Calculated properties

| Formula | System | Functional | Remark | Result |
|---|---|---|---|---|
| amorphous In-Ga oxide (In:Ga = 1:5) | Ga atom (bonded to 4 O; 3.67 Å from the defect) at an O vacancy holding two H (charge +2; as one H on metal and a hydroxyl; the missing O was bonded to 1 In and 2 Ga; nearest metals Ga at 1.8 Å, Ga at 1.9 Å, In at 2.5 Å, Ga at 3.2 Å and Ga at 3.6 Å) | LAK on r2SCAN geometries | such values missed their lab check; a learned potential made the glass; the sign means little, as η is near 1 | ⁷¹Ga quadrupolar coupling constant C_Q -11.1 MHz |
| amorphous gallium zinc oxide with an atomic Ga:Zn ratio of 5:1 | Ga atom (with a share of the trapped electrons; neighbours O at 1.92, 1.93 and 1.99 Å; nearest metal Ga at 2.53 Å; 1.47 Å from the defect) at an O vacancy (charge 0; the missing O was bonded to 3 Ga; nearest metals Ga at 1.5 Å, Ga at 1.6 Å, Ga at 2.3 Å, Ga at 3.4 Å and Ga at 3.4 Å) | r2SCAN | such values missed their lab check; a learned potential made the glass | ⁷¹Ga quadrupolar coupling constant C_Q 26.7 MHz; η (EFG) 0.76 |
| In-Ga-Zn oxide (amorphous, 1:2:1 metal atomic ratio) | Ga atom (bonded to 4 O; 3.71 Å from the defect) at an O vacancy holding one H (charge -1; as H on metal; the missing O was bonded to 1 In, 1 Ga and 1 Zn; nearest metals Ga at 1.8 Å, Zn at 2.1 Å, In at 2.6 Å, Zn at 3.0 Å and Ga at 3.2 Å) | r2SCAN | such values missed their lab check; a learned potential made the glass; it may ionize in a larger cell; metals trap two of the electrons, and in HSE06 such forms are almost never as stable as charge +1; the sign means little, as η is near 1 | ⁷¹Ga quadrupolar coupling constant C_Q -17.1 MHz; η (EFG) 0.90 |
| amorphous Ga$_{2}$O$_{3}$ (a-Ga$_{2}$O$_{3}$) | Ga atom (bonded to 5 O; 3.70 Å from the defect) at an O vacancy holding one H (charge +1; as H on metal; the missing O was bonded to 3 Ga; nearest metals Ga at 1.9 Å, Ga at 2.2 Å, Ga at 2.6 Å, Ga at 2.7 Å and Ga at 2.9 Å) | LAK on r2SCAN geometries | such values missed their lab check; a learned potential made the glass | ⁷¹Ga quadrupolar coupling constant C_Q 23.5 MHz |
| amorphous Ga-Zn oxide (Ga:Zn = 2:1) | Ga atom (bonded to 4 O; 3.70 Å from the defect) at interstitial H (charge -1; as H on metal; nearest metals Zn at 1.6 Å, Ga at 1.9 Å, Ga at 2.9 Å, Ga at 2.9 Å and Ga at 3.0 Å) | HSE06 on r2SCAN geometries | such values missed their lab check; a learned potential made the glass; usually not the lowest form at this charge | ⁷¹Ga quadrupolar coupling constant C_Q 14.6 MHz |
| amorphous gallium zinc oxide with an atomic Ga:Zn ratio of 1:1 | Ga atom (bonded to 4 O; 2.98 Å from the defect) at an O vacancy (charge +2; the missing O was bonded to 2 Ga and 1 Zn; nearest metals Ga at 3.0 Å, Zn at 3.0 Å, Ga at 3.0 Å, Ga at 3.0 Å and Ga at 3.7 Å) | LAK on r2SCAN geometries | such values missed their lab check; a learned potential made the glass; includes a lasting rearrangement of the glass | ⁷¹Ga quadrupolar coupling constant C_Q 15.9 MHz |
| amorphous indium gallium oxide with an atomic In:Ga ratio of 1:2 | Ga atom (bonded to 6 O; to 5 O without the defect; 2.35 Å from the defect) at interstitial H (charge -1; as a hydroxyl; nearest metals Ga at 2.3 Å, Ga at 2.5 Å, In at 2.5 Å, Ga at 2.9 Å and In at 3.0 Å) | r2SCAN | such values missed their lab check; a learned potential made the glass; metals trap two of the electrons, and in HSE06 such forms are almost never as stable as charge +1; includes a lasting rearrangement of the glass; the sign means little, as η is near 1 | ⁷¹Ga quadrupolar coupling constant C_Q 12.1 MHz; η (EFG) 0.93 |
| amorphous In-Ga-Zn oxide (In:Ga:Zn = 2:1:2) | Ga atom (bonded to 4 O; 3.94 Å from the defect) at an O vacancy holding one H (charge -1; as H on metal; the missing O was bonded to 2 In and 2 Zn; nearest metals In at 2.0 Å, Zn at 2.0 Å, In at 2.1 Å, Zn at 2.3 Å and Ga at 3.4 Å) | HSE06 on r2SCAN geometries | such values missed their lab check; a learned potential made the glass; it may ionize in a larger cell; metals trap two of the electrons, and in HSE06 such forms are almost never as stable as charge +1 | ⁷¹Ga quadrupolar coupling constant C_Q 13.7 MHz |
| In-Ga-Zn oxide (amorphous, 3:2:1 metal atomic ratio) | Ga atom (bonded to 4 O; 3.36 Å from the defect) at interstitial H (charge -1; as H on metal; nearest metals Ga at 1.5 Å, In at 2.3 Å, Ga at 3.4 Å, Ga at 3.7 Å and Zn at 3.8 Å) | r2SCAN | such values missed their lab check; a learned potential made the glass; usually not the lowest form at this charge; includes a lasting rearrangement of the glass; the sign means little, as η is near 1 | ⁷¹Ga quadrupolar coupling constant C_Q 22.5 MHz; η (EFG) 0.97 |
| amorphous InGaZnO$_{4}$ quenched at 3 K/ps | Ga atom (bonded to 4 O; 3.96 Å from the defect) at interstitial H (charge +1; as a hydroxyl; nearest metals Ga at 2.4 Å, Zn at 2.5 Å, In at 2.6 Å, In at 3.1 Å and Zn at 3.1 Å) | r2SCAN | such values missed their lab check; a learned potential made the glass | ⁷¹Ga quadrupolar coupling constant C_Q 19.9 MHz; η (EFG) 0.65 |
| amorphous indium gallium oxide with an atomic In:Ga ratio of 1:1 | Ga atom (bonded to 6 O; to 4 O without the defect; 3.82 Å from the defect) at an O vacancy (charge 0; the missing O was bonded to 1 In and 2 Ga; nearest metals In at 1.3 Å, Ga at 1.6 Å, In at 3.5 Å, Ga at 3.5 Å and Ga at 3.5 Å) | r2SCAN | such values missed their lab check; a learned potential made the glass; includes a lasting rearrangement of the glass | ⁷¹Ga quadrupolar coupling constant C_Q 8.9 MHz; η (EFG) 0.70 |
| amorphous gallium zinc oxide with an atomic Ga:Zn ratio of 1:5 | Ga atom (bonded to 4 O; 3.22 Å from the defect) at an O vacancy (charge 0; the missing O was bonded to 4 Zn; nearest metals Zn at 1.6 Å, Zn at 1.7 Å, Zn at 1.9 Å, Zn at 2.4 Å and Zn at 3.1 Å) | r2SCAN | such values missed their lab check; a learned potential made the glass | ⁷¹Ga quadrupolar coupling constant C_Q 11.2 MHz; η (EFG) 0.60 |
| amorphous In-Ga-Zn oxide (In:Ga:Zn = 3:1:1) | Ga atom (bonded to 4 O; 3.54 Å from the defect) at an O vacancy holding one H (charge -1; as H on metal; the missing O was bonded to 2 In and 2 Zn; nearest metals Zn at 1.7 Å, Zn at 1.9 Å, In at 2.4 Å, Zn at 2.5 Å and Ga at 3.2 Å) | r2SCAN | such values missed their lab check; a learned potential made the glass; it may ionize in a larger cell; metals trap two of the electrons, and in HSE06 such forms are almost never as stable as charge +1; includes a lasting rearrangement of the glass | ⁷¹Ga quadrupolar coupling constant C_Q -22.6 MHz; η (EFG) 0.67 |
| In-Ga-Zn oxide (amorphous, 2:3:1 metal atomic ratio) | Ga atom (bonded to 4 O at 1.82 to 1.91 Å) (the higher in coupling of 2 such), pristine, quenched model 7 | r2SCAN | such values missed their lab check; a learned potential made the glass; the sign means little, as η is near 1 | ⁷¹Ga quadrupolar coupling constant C_Q 24.6 MHz; η (EFG) 0.90 |
| amorphous indium gallium oxide with an atomic In:Ga ratio of 2:1 | Ga atom (bonded to 4 O; 3.73 Å from the defect) at an O vacancy (charge 0; the missing O was bonded to 4 In; nearest metals In at 1.8 Å, In at 2.1 Å, In at 2.3 Å, In at 2.7 Å and Ga at 3.7 Å) | HSE06 on r2SCAN geometries | such values missed their lab check; a learned potential made the glass; the sign means little, as η is near 1 | ⁷¹Ga quadrupolar coupling constant C_Q 10.2 MHz |
| In-Ga-Zn oxide (amorphous, 1:4:1 metal atomic ratio) | Ga atom (bonded to 4 O; 3.24 Å from the defect) at an O vacancy holding one H (charge -1; as H on metal; the missing O was bonded to 3 Ga; nearest metals Ga at 1.6 Å, Ga at 1.7 Å, Ga at 2.1 Å, Ga at 3.4 Å and Ga at 3.5 Å) | r2SCAN | such values missed their lab check; a learned potential made the glass; metals trap two of the electrons, and in HSE06 such forms are almost never as stable as charge +1; the sign means little, as η is near 1 | ⁷¹Ga quadrupolar coupling constant C_Q 9.8 MHz; η (EFG) 0.98 |